First-principles data

Calculations on PbSc2SnO6 (space group R3) with HSE06 hybrid DFT yield a computed band gap E_g of 3.56 eV.
With r²SCAN+SOC, we obtain for rhombohedral CuGePS (space group R3m) (remark: doubtful: the gap is so narrow that the bands may be crossed or inverted) a computed band gap E_g of 0.03 eV.
Calculations on Fe7Ga (space group I4/mmm) (+3% biaxial strain in the (110) plane, other dimensions held) with HSE06 hybrid DFT yield a computed band gap E_g of 0.00 eV.
Calculations on InAl5As3P3 (space group P3m1) (-3% biaxial strain in the (0001) plane) with HSE06 hybrid DFT yield a computed band gap E_g of 0.81 eV.
Calculations on rhombohedral Pd3InSnBi (space group R3) with HSE06 hybrid DFT yield a computed band gap E_g of 0.00 eV.
With vdW-DF-cx, we obtain for B20 PdAl (+2% biaxial strain in the (001) plane) a computed band gap E_g of 0.00 eV.
With HSE06+D3(BJ), we obtain for rhombohedral ordered Zr0.75Ti0.25S2 (space group R-3m) (at 2 GPa) a computed band gap E_g of 0.98 eV.
With HSE06 hybrid DFT, we obtain for monoclinic ordered Mo0.25W0.75C (space group Cm) a computed band gap E_g of 0.00 eV.
Calculations on 15R-ZnS (-0.8% biaxial strain in the (0001) plane) with r²SCANh yield a computed band gap E_g of 3.46 eV. Measurements on unstrained ZnS (phase not stated) find a band gap of 3.68 eV (bulk, approximate value).
With r²SCAN+D3(BJ), we obtain for orthorhombic Rb2Na2TiSe4 (space group C222) a computed band gap E_g of 2.17 eV.
With GGA-PBEsol, we obtain for ZrNb2Si2 (space group P4/mbm) a computed band gap E_g of 0.00 eV.
Calculations on rhombohedral ordered Ba0.5Ca0.5S (space group R-3m) with DD-PBE0 yield a computed band gap E_g of 3.54 eV.